Simulation summary

| formula | space group | case | functional | remark | result |
|---|---|---|---|---|---|
| cubic Laves phase LaRh2 | - | Ag incorporated on the Rh sublattice, 1 in every 16 substituted | r2SCAN | - | substitutional energy 0.84 eV |
| HfRuPdGa(100) surface | I-4m2, no. 119 | slab thickness = 6.3 Å | HSEsol | doubtful: it includes the strain energy of another functional's geometry | surface energy γ 2.33 J/m2 |
| Ca2Cu2Ga | Immm, no. 71 | - | MACE-MPA-0 (machine-learned potential) | - | volume per atom 21.3 Å^3/atom |
| Rh2ZnGe | Fm-3m, no. 225 | neutral Ge-site vacancy, 32 atoms per supercell, pure elements as reference | r2SCAN | doubtful | energy of formation 0.72 eV |
| caesium tribromide (CsBr3) | R-3m, no. 166 | (11-20) surface, slab thickness = 16.0 Å | HSE06 | - | calculated smallest direct gap 3.164 eV |
| HfCoSi | P4/nmm | Cu substituting for Co, 1 in 8 | PET-OMat-S (machine-learned potential) | - | substitutional energy 1.11 eV |
| Hf3ZrC2N2 | P4mm, no. 99 | - | PBEsol | - | unit cell dimension a 3.225 Å; c lattice constant 9.156 Å |
| Tl2HgSiSe4(001) surface | I-42m, no. 121 | slab thickness = 13.4 Å | r2SCAN | - | nearest-neighbor distance averaged over all atoms 2.586 Å; geometric slab thickness excluding atomic radii 13.01 Å; minimum interatomic distance 2.253 Å |
| Ru2PtAl3 | P4/mmm, no. 123 | - | PET-OMat-S (machine-learned potential) | - | G_VRH 93.04 GPa; Young's modulus E in the Hill approximation 240.2 GPa; elastic stiffness c11 285.7 GPa; elastic stiffness c12 161.5 GPa; elastic stiffness c13 124.7 GPa; elastic stiffness c33 332.2 GPa |
| TiHf2C2N | P3m1, no. 156 | Se incorporated on the C sublattice (next to 3 Hf and 3 Ti), 1 in every 8 substituted | PET-OMat-S (machine-learned potential) | - | substitutional energy 1.67 eV |
| CoRe2O8 | P-3m1 | sheet, 2 layers | OFR2 | - | magnetization M 0.27 μB/atom |
| In5AlAs2P4 | P1, no. 1 | - | PBEsol | - | electron band mass 0.06 m_e |
| CaY2Se4 | P2/m | P substituting for Se (5-fold site), 1 in 16 | PBEsol+SOC | doubtful: the moment doesn't fit the electron count, so bands are partly filled on this k-mesh | M_tot per cell 0.775 Bohr magnetons; maximum site-projected spin moment 0.158 Bohr magnetons; largest orbital moment magnitude on any atom 0.007 Bohr magnetons |
| cubic spinel cadmium indium oxide | - | Co incorporated on the In sublattice, 25% Co-doped | vdW-DF3-opt2 | - | calculated gap between the highest occupied and lowest unoccupied levels 0.302 eV |
| Mg2Ir3Zn6(001) surface | C2/m, no. 12 | slab thickness = 9.5 Å | optB86b-vdW | doubtful: it includes the strain energy of another functional's geometry | surface energy γ 1.63 J/m2 |
| CoSn4(110) surface | Ccce, no. 68 | slab thickness = 5.4 Å | PBEsol | - | DOS within ~0.2 eV of E_F 0.673 states/eV per atom |
| Pt9Pd2Sb | P4/mmm, no. 123 | - | rev-vdW-DF2 | - | DOS within ~0.4 eV of E_F 1.208 states/eV per atom |
| Cs3RhF6 | R-3, no. 148 | Rb incorporated on the Cs sublattice (site 1 of 2), 1 in every 9 substituted | WC | doubtful: it includes the strain energy of another functional's geometry | substitutional energy -0.10 eV |
| ordered In0.25Al0.75N | Pm, no. 6 | - | HSE06 | - | calculated max. energy gap near E_F 3.517 eV; calculated gap between the highest occupied and lowest unoccupied levels 3.517 eV |
| Pb8Se3Te2S3 | P2/m, no. 10 | - | PET-MAD-S 1.6 (machine-learned potential) | - | formation energy per atom -0.61 eV atom⁻¹ |
| CoPdNi4(11-20) surface | P3m1, no. 156 | slab thickness = 7.6 Å | HSE06 | - | calculated band gap E_g 0.00 eV |
| CdHgZnS3 | Pmm2 | neutral H interstitial, 24-atom cell, from the pure elements | PBEsol | - | energy of formation 1.36 eV |
| BaCrS2 | P4/nmm, no. 129 | - | SevenNet-0 (machine-learned potential) | - | volume per atom 24.6 Å^3/atom |
| Al5PAsSb3 | R3m | (11-20) surface, 6.3 Å film | MACE-MPA-0 (machine-learned potential) | - | surface energy γ 0.49 J/m2 |
| BaCu | R-3m | neutral O interstitial, 28-atom cell, Ba-rich | r2SCAN | - | energy of formation -4.71 eV |
| HfGaAl2 | I4/mmm, no. 139 | Si incorporated on the Al sublattice, 1 in every 18 substituted | optPBE-vdW | - | DOS within ~0.4 eV of E_F 0.284 states/eV per atom |
| Rb2PdO2 | Immm | - | MS0 | doubtful: it includes the strain energy of another functional's geometry | formation energy per atom -1.12 eV atom⁻¹ |
| Pt4Si(100) surface | P4/nmm, no. 129 | slab thickness = 3.9 Å | r2SCAN+D3(BJ) | doubtful | DOS within ~0.2 eV of E_F 0.755 states/eV per atom |
| Pd3NiSb8 | R-3, no. 148 | - | LDA | - | DOS within ~0.4 eV of E_F 0.400 states/eV per atom |
| Rb2CoI4 | P21/m | - | PBEsol+DMFT | - | maximum PM-phase persistent d-shell moment 2.901 Bohr magnetons; highest instantaneous on-site magnetic moment of the d electrons 2.921 Bohr magnetons |
| Ni3AgCu2Sn2 | P-4m2 | neutral Ag-on-Cu antisite, 32-atom cell, from the pure elements | HSE06 | doubtful: it includes the strain energy of another functional's geometry | energy of formation 0.51 eV |
| Mg3Y3PtCuZn | P3, no. 143 | neutral Mg-site vacancy, supercell size: 27 atoms | PBEsol | - | DOS within ~0.4 eV of E_F 0.795 states/eV per atom |